Simulation summary

| Compound | Symmetry | System | Functional | Remark | Ionization energy [eV] | lab value |
|---|---|---|---|---|---|---|
| ordered Mg0.25Cd0.75Se | P-43m, cubic | (2 1 0) surface plane, top layer a half layer of Cd, then a half layer of Se, Mg (out of MgCd) and 2 Se, from the bulk band edges | HSE | - | 6.12 | - |
| Ba2TaMoO6 | Fm-3m | (110) surface, ending in 2 O over Ba2TaMoO2, from the bulk band edges | r²SCAN+U | - | 4.82 | - |
| 6H-ZnS | - | (21-30) surface plane, top layer ZnS, then ZnS, from the bulk band edges | r²SCAN | - | 6.46 | ZnS (phase not stated): ionisation energy = 7.5 eV (photothreshold) |
| BaDy2PdO5 | P4/mbm, tetragonal | (0 0 1) surface plane, top layer a half layer of O, then BaPd, from the bulk band edges | HSE | 4f levels left out | 6.37 | - |
| KBrO4 | Pnma, orthorhombic | (0 0 1) surface plane, top layer O, then O and K, from the bulk band edges | HSE | - | 9.22 | - |
| Co(VO)2(PO4)2 | P21/c | (010) surface, ending in O over V, from the bulk band edges | r²SCAN+U | - | 7.88 | - |
| V4Co5Sb5 | I-4, tetragonal | (1 1 0) surface plane, top layer Sb, then Co, from the bulk band edges | HSE | - | 5.01 | - |
| Sr14Al8Ge3 | R-3 | (01-12) surface, ending in half a plane of Sr over Al, from the bulk band edges | HSE | - | 3.04 | - |